DFT results

AsBi₂Cl₃Cs₄ (Cm, No. 8) by SCAN (remark: doubtful: it includes the strain energy of another functional's geometry) → energy of mixing from Cs4As3Cl3 and Cs4Bi3Cl3 in the Cm structure 16.71 meV/atom